the Ti_Ta substitution in the TiN(001)/amorphous Ta2O5/TiN(001) sandwich containing 5.2 extra O per nm² (distance to the outermost electrode plane 2.6 Å, interface 1, neighbours: 1 N, 6 O, sheet density 8.6×10¹³ cm⁻²) was studied in r2SCAN meta-GGA (remark: one site in one model), where its number of Bader electrons that the electrode gains from the defect equals -0.34, its length of the Ti atom's shortest bond, to O equals 1.780 Å and its Bader charge of the Ti atom equals 2.32 e. TiN(001)/a-Al2O3/TiN(001) stack with 5.2 excess O nm⁻² and an interstitial H (4.4 Å from the outermost electrode plane at interface 1, in a-Al2O3, 8.6×10¹³ cm⁻²) was studied in r2SCAN meta-GGA (remark: one site in one model; includes another atom's leaving its site), where its number of Bader electrons that the electrode gains from the defect equals 0.49, its Bader charge of the H atom equals 0.60 e and its length of the H atom's shortest bond, to O equals 0.960 Å. Within LAK, F_i in an m-HfO2(001) stack with TiN(111) electrodes on both sides (1.3 Å from the outermost electrode layer at interface 1, areal density 6.3×10¹³ cm⁻²) (remark: one site in one model) is found to have a number of Bader electrons that the electrode gains from the defect of -0.46 and a Bader charge of the F atom of -0.85 e. Within DFT (PBEsol), Ti on Zr's site in a stack of amorphous ZrO2 between TiN(001) electrodes with 5.2 more O per nm² (2.3 Å from the electrode's outer plane at interface 1, at a site bonded to 1 N + 6 O, 8.6×10¹³ per cm²) (remark: one site in one model) is found to have a number of Bader electrons that the electrode gains from the defect of -0.04 and a Bader charge of the Ti atom of 2.19 e. Y on Al's site in a stack of amorphous Al2O3 between Ru(0001) electrodes (2.4 Å from the electrode's outer plane at interface 1, at a site bonded to 3 O + 2 Ru, 10.5×10¹³ per cm²) was studied in r2SCAN meta-GGA (remark: one site in one model), where its number of Bader electrons that the electrode gains from the defect equals 0.05, its length of the Y atom's shortest bond, to O equals 2.060 Å and its Bader charge of the Y atom equals 2.02 e. interstitial H in a stack with an a-HfO2 dielectric and Ru(0001) top and bottom electrodes (4.2 Å from the outermost electrode plane at interface 1, in a-HfO2, 10.5×10¹³ cm⁻²) was studied in LAK (remark: one site in one model; another charge is nearly as low), where its number of Bader electrons that the electrode gains from the defect equals 0.43 and its Bader charge of the H atom equals 0.59 e.